## orthorhombic Fe₃Te₂Se (space group Cmm2)
r²SCAN+rVV10 results
nearest-neighbour Fe–Se distance: 2.43 Å
nearest-neighbour Fe–Te distance: 2.60 Å

## Cs3CuCd2F9 (space group C2/m)
r²SCAN+U results
nearest-neighbour Cu–F distance: 1.96 Å
nearest-neighbour Cd–F distance: 2.19 Å
nearest-neighbour Cs–F distance: 2.98 Å